Calculated properties

Calculations on L12 TiPt3 in Pm-3m (r2SCAN structure) with r²SCAN + Boltzmann transport with a constant mean free path (remark: this method missed its lab check; the mean Hall coefficient's sign depends on the scattering that is assumed; may not be converged; the bands' parts of the mean Hall coefficient nearly cancel, so unequal scattering could change even its sign) yield an ordinary weak-field Hall coefficient at 295 K (negative if electron-like) of -0.079 ×10⁻¹⁰ m³/C. With r²SCAN + SOC + Boltzmann transport with a constant relaxation time, we obtain for tetragonal In in I4/mmm (geometry optimized at the r²SCAN level) (remark: the same calculation in r2SCAN missed its lab check on Hall coefficients for a constant mean free path; the mean Hall coefficient's sign depends on the scattering that is assumed) an ordinary weak-field Hall coefficient at 295 K (negative if electron-like) (field along a) of -0.365 ×10⁻¹⁰ m³/C, an ordinary weak-field Hall coefficient at 295 K (negative if electron-like) (field along c) of 0.255 ×10⁻¹⁰ m³/C and an ordinary weak-field Hall coefficient at 295 K (negative if electron-like) (averaged over directions) of -0.158 ×10⁻¹⁰ m³/C.